compound	space group	system	method	remark	result	experimental value
Mg3RuPd2Sn3	P-62m	-	PBEsol	-	density of states N(E) averaged over approximately E_F ± 0.4 eV 0.424 states/eV per atom	-
In6CPN	P-1	-	HSE06	doubtful: it includes the strain energy of another functional's geometry	ΔE_f 0.4 eV/atom	-
NiFe	No. 141	-	r2SCAN	-	magnetization M 1.8 μB per atom	Fe0.5Ni0.5 (alloy, Fm-3m): saturation moment per atom 1.56 μB (single crystal, 300 K, disordered, volume magnetization)
Y3CuSiS7	No. 173	-	r2SCAN	-	ΔE_f -1.8 eV/atom	-
TiRh2Ni	P4/mmm	Cu substituting for Ni, 1 in 8	SevenNet-0 (machine-learned potential)	-	ΔE_sub 0.0 eV	-
SrCuGe(11-20)	No. 194	film 4.1 angstroms in thickness	r2SCAN+SOC	doubtful: it includes the strain energy of another functional's geometry	E_surf 1.0 J m⁻²	-
Ba6CaMg	No. 139	-	MACE-MPA-0 (machine-learned potential)	-	ΔE_f 0.0 eV/atom	-
Ni2SnSb	Pmmn	(001) surface, 13.5 Å film	PBEsol	-	density of states N(E) averaged over approximately E_F ± 0.2 eV 0.589 states/eV per atom	-
NbV2	P63/mmc	(10-10) surface, 13.1 Å film	HSE06	doubtful: it includes the strain energy of another functional's geometry	E_surf 2.8 J m⁻²	-
ScRu2As2	No. 69	-	HSE06	-	density of states N(E) averaged over approximately E_F ± 0.4 eV 0.281 states/eV per atom	-
BaPdS2(110)	No. 63	film 17.0 angstroms in thickness	mTASK	-	CBM depth below vacuum 2.2 eV	-
K4RhO5	No. 79	V_O× (site 1 of 2), supercell of 30 atoms	HSE06	-	computed width of the largest electronic gap close to E_F 1.617 eV; computed gap between the highest occupied and lowest unoccupied levels 1.617 eV; total spin magnetic moment of the cell 9 Bohr magnetons; maximum atom-resolved spin moment 1.568 Bohr magnetons	-